Calculations on Al2Pd5Ti in #139 with r2SCAN yield a shear modulus of 65.7 GPa, a Young's modulus of 176 GPa, a Poisson's ratio (μ) of 0.34, a theoretical density of 9.10 g/cm3, a K of 182 GPa and a universal anisotropy index A^U of 2.1.